1. monoclinic tin hafnium fluoride (Sn₂HfF₈) [C2/m]: rVV10 (remark: without LO-TO splitting) highest phonon wavenumber at q = 0 (without LO–TO splitting) 576 cm⁻¹
2. Al2PAs [C2/m]: PBEsol calculated band gap 0.40 eV